CuFeIrS4 in Imma
functional: DFT-r2SCAN
electric field gradient V_zz at Ir: -10.5 ×10²¹ V/m²
EFG asymmetry (Ir): 0.17
magnitude of e²qQ/h at the Ir site: 208 MHz
highest-frequency Ir NQR line: 104 MHz